{"compound": "MoSe₄Zr", "space_group": "#12", "method": "r2SCAN+rVV10", "mean Mo-site bond distance (CN = 6) [Å]": 2.599}
{"compound": "CaMoO₄", "space_group": "#13", "method": "r²SCAN", "mean Mo-site bond distance (CN = 6) [Å]": 2.126}